Calculated properties

Compound	Symmetry	Case	Functional	Remark	Result
strontium copper aluminum silicide SrCuAlSi2	No. 119	-	r2SCAN	-	formation energy -0.36 eV per atom
In7N2P4As	R3m	-0.75% uniaxial strain along [11-20]	r2SCAN+D4	-	volume 22.8 Å³ per atom
rubidium lithium magnesium oxide RbLiMgO2	No. 12	-	PBEsol	-	electron effective mass 0.39 electron masses
intermetallic NbV3Pd8	No. 12	-	r2SCAN	-	bulk modulus 212 GPa
intermetallic Ti2PtAu	No. 123	lattice parameters set to Ti2PtPd values	PBEsol	-	magnetic moment 0.00 μB per atom
K3Co2BiO6	C2/m	-	AM05	not the ground state	density of states within about 0.4 eV of the Fermi level 0.564 states/eV per atom; spin polarisation near the Fermi level -94.63 %; largest spin moment on one atom 2.579 μB
K3RbSeTe	No. 160	-	WC	doubtful: it includes the strain energy of another functional's geometry	energy of mixing from Rb4SeTe and K4SeTe in the R-3m structure 0.207 meV/atom
hafnium zirconium platinum sulfide HfZrPtS6	No. 156	ε_biax = +2.25% in the (0001) plane	LDA	-	volume 20.0 Å³ per atom
Al2HF5	No. 5	-	PET-OMAD-S (machine-learned potential)	-	transverse speed of sound in a polycrystal 4.379 km/s; elastic Debye temperature 640.2 K
Mg6SSe2Te3	No. 6	-	r2SCAN	-	volume 29.1 Å³ per atom
Sn6STe5	No. 164	ε_biax = -1.5% in the (10-10) plane	r2SCAN	-	lattice constant c 21.39 Å; density 6.296 g/cm³; mean distance to the nearest neighbour 3.094 Å; shortest distance from Te to its first shell of neighbours 3.148 Å; longest distance from Te to its first shell of neighbours 3.179 Å; strain normal to the (10-10) plane 1.323 %
NaSbO2	No. 15	-	HSE06	-	calculated smallest direct gap 2.376 eV
BaInGa3	I-4m2	-	PBEsol	without LO-TO splitting	highest zone-center phonon 208 cm⁻¹
Ta3NbC2	Pm	-	N12	-	formation energy -0.67 eV per atom
WTi5C4Si2	No. 156	-	PBEsol	without LO-TO splitting	highest zone-center phonon 687 cm⁻¹
Ba2AuCu	R3m	+1.2% uniaxial strain along [1-100]	HSEsol	-	calculated band gap 0.00 eV
ordered HgS0.75Se0.25	No. 8	-	HSE06	-	calculated band gap 0.15 eV
Hf2Zr2CN3	Cmmm	-	LDA	doubtful: it includes the strain energy of another functional's geometry	formation energy -1.90 eV per atom
potassium sodium silver antimonide K2NaAg3Sb2	No. 166	-	r2SCAN	-	density 4.635 g/cm³; mean distance to the nearest neighbour 3.055 Å; lattice constant a 6.050 Å; lattice constant c 22.66 Å; mean distance from the Na site to its 18 nearest neighbours 3.985 Å
intermetallic TaNi6Sn	No. 123	under biaxial strain of +2% in the (110) plane, other dimensions fixed	PET-OMat-S (machine-learned potential)	-	energy relative to the unstrained cell 12.75 meV/atom; mean in-plane stress, positive in tension 7.639 GPa
RaCaPd2O6	P3m1	-	PBEsol	-	hole mass (harmonic mean over directions) 2.661 m_e
F	No. 166	P = 4 GPa	SevenNet-l3i5+D3(BJ) (machine-learned potential)	-	volume 9.9 Å³ per atom
silver zinc indium selenide AgZnInSe3	No. 1	-	PET-OMAD-S (machine-learned potential)	-	volume 25.6 Å³ per atom
scandium hafnium boride ScHf2B6	No. 191	-	r2SCAN+D3(BJ)-ATM	-	volume 9.8 Å³ per atom